Calculated properties

According to r2SCAN+SOC, PdPt3In4 (Im-3m) has a D(E) averaged from about 0.2 eV below to about 0.2 eV above E$_F$ of 0.320 states/eV per atom.
At the r2SCAN level, Ni2P (I4/mcm) shows a D(E) averaged from about 0.2 eV below to about 0.2 eV above E$_F$ of 0.570 states/eV per atom.
According to r2SCAN, VWMoMn (P4$_2$/mmc) (uniaxial strain ε = -1% along [001]) has a D(E) averaged from about 0.2 eV below to about 0.2 eV above E$_F$ of 0.367 states/eV per atom, a strain energy of 1.875 meV atom⁻¹ and a uniaxial normal stress (compression negative) of -4.380 GPa.
At the r2SCAN+D3(BJ) level, Pd3TeSSe4 (P3m1) ((0001) in-plane biaxial strain of +0.5%) shows a D(E) averaged from about 0.2 eV below to about 0.2 eV above E$_F$ of 0.417 states/eV per atom, a strain energy of 0.453 meV atom⁻¹ and a mean in-plane stress σ$_∥$ (positive = tensile) of 0.732 GPa.
At the r2SCAN+D3(BJ) level, β-strontium disilicide shows a D(E) averaged from about 0.2 eV below to about 0.2 eV above E$_F$ of 0.266 states/eV per atom.
At the vdW-DF3-opt1 level, MgRuAl (Amm2) (using the MgRuGa cell parameters) shows a D(E) averaged from about 0.2 eV below to about 0.2 eV above E$_F$ of 0.358 states/eV per atom.
According to LDA, IrPtNi$_3$Al$_5$ (P4mm) has a D(E) averaged from about 0.2 eV below to about 0.2 eV above E$_F$ of 0.336 states/eV per atom.
At the r2SCAN level, Mg$_2$In$_3$ (R$\bar{3}$m) shows a D(E) averaged from about 0.2 eV below to about 0.2 eV above E$_F$ of 0.339 states/eV per atom.